Simulation summary

Calculations on an In atom (bonded to 5 O; 2.96 Å from the defect) at an O vacancy holding two H (charge +2; as one H on metal and a hydroxyl; the missing O was bonded to 1 In, 1 Ga and 1 Zn; nearest metals Zn at 1.9 Å, Ga at 2.0 Å, In at 2.5 Å, Ga at 2.7 Å and Ga at 3.1 Å) in amorphous InGaZnO4 with r²SCAN (remark: such values missed their lab check, which had only other elements; a learned potential made the glass) yield a C_Q(¹¹⁵In) of 174 MHz and an asymmetry η_Q of the quadrupole coupling tensor of 0.77.